Computed values

MgCa2Te3 [Immm] | TASK | strong-absorption edge at α = 10 × 10⁴ cm⁻¹: 4.211 eV | reflectivity at 589 nm: 16.66 % | n(589 nm): 2.379 | extinction coefficient κ (λ = 589 nm): 0.000 | n(193 nm): 2.541 | extinction coefficient κ (λ = 193 nm): 1.869
Ga2In9Mg [P4/mmm], Tl dopant on a Ga site (Tl_Ga), sublattice concentration 1/4 | r2SCAN+D3(BJ) | average DOS within approximately ±0.4 eV of the Fermi level: 0.388 states/eV per atom
Pt3PdP2Te6 [C2/m] | r2SCAN meta-GGA | average nearest-neighbor distance around Pd (CN = 6): 2.616 angstrom | average nearest-neighbor distance around Pt (CN = 6): 2.635 angstrom
AlInZr2 [I-4m2] | HISS | average DOS within approximately ±0.4 eV of the Fermi level: 0.348 states/eV per atom
La2FeCoO6 [R-3], (11-20) surface, 5.4 Å film | r2SCAN meta-GGA | magnetic moment: 0.70 Bohr magnetons per atom
Ta2Zn3O8 [C2/c] | HSE06 hybrid DFT (remark: doubtful: it includes the strain energy of another functional's geometry) | ΔEf: -2.32 eV per atom
Al2Ni3Co2 [C2/m], (100) facet, 7.5 Å thin film | HISS (remark: doubtful: the cells may be in different spin or electronic states, so their differences needn't come from the stated change) | magnetic moment: 0.75 Bohr magnetons per atom
Ta4Co5, (100) film, about 12 Å thick ({110} on the underlying cubic axes) | DFT (PBEsol) | average DOS within approximately ±0.2 eV of the Fermi level: 0.976 states/eV per atom
SnPt2La5 [Fmmm] | r2SCAN meta-GGA | average DOS within approximately ±0.4 eV of the Fermi level: 0.945 states/eV per atom
Tl2CdMnF6 [Fm-3m] | r2SCAN meta-GGA | unit-cell edge length a: 8.644 angstrom
InAgCu2P2O8 [C2/m] | r2SCAN meta-GGA (remark: doubtful: the cell and its end members may not have kept one structure) | enthalpy of mixing ΔH_mix from the C2/m end members Ag3InP2O8 and Cu3InP2O8: 1.017 meV/atom
CaBa3Te4 [Cmmm], Sb dopant on a Te site (Sb_Te) (next to 5 Ba and 1 Ca), sublattice concentration 1/16 | HSE06 hybrid DFT (remark: doubtful: it includes the strain energy of another functional's geometry) | ΔE_sub: 2.66 eV
AsP3 [R3], Sb dopant on an As site (Sb_As), sublattice concentration 1/18 | TM (remark: doubtful: it includes the strain energy of another functional's geometry) | ΔE_sub: 0.17 eV
SnCa2Te3 [Immm] | PET-OMat-S (machine-learned potential) | K0: 38 GPa
PbCd5S6 [C2/m] | PET-OMat-S (machine-learned potential) | transverse wave speed cT in a polycrystalline solid: 2.199 km/s | Debye temperature derived from elastic moduli: 261.2 K
Zn3Sr2Ba2F14 [P3] | SevenNet-0+D3(BJ) (machine-learned potential) | G_Hill: 26.66 GPa | Young's modulus (Voigt–Reuss–Hill average): 70.03 GPa | maximum zone-centre vibrational frequency of the computational cell: 453.7 cm^-1 | enthalpy of mixing ΔH_mix from the P-62m end members Sr4Zn3F14 and Ba4Zn3F14: 2.657 meV/atom | Poisson's ratio (Voigt–Reuss–Hill average): 0.313 | longitudinal wave speed cL in a polycrystal: 4.489 km/s